First-principles data

According to transition-state theory on r²SCAN+rVV10, TaCl5 adsorbed on a full inhibitor layer of (dimethylamino)trimethylsilane (bound by SiMe3(NMe2) + H* → SiC3H9* + C2H7N; 2.8 per nm²) on a-SiO₂ (4.1 OH/nm²) (1.45 nm² cell, gas at 10 Pa) (remark: not checked against measurements; one patch of a glass that a learned potential made; the slab has a lower form; with estimated vibrations) has a log10 θeq of the intact molecule at 400 °C, neglecting reactions of -9.8.